Simulation summary

formula  space group  system  functional  net magnetic moment [μB/atom]
FeZn2  I41/amd  (001) surface, 21.8 Å film  HSEsol  0.91